Simulation summary

DFT-LDA gives PtNiV10 (space group P-1, triclinic) (remark: doubtful: it includes the strain energy of another functional's geometry) a mixing energy relative to V5Pt and V5Ni in the C2/m structure of -1.077 meV atom⁻¹.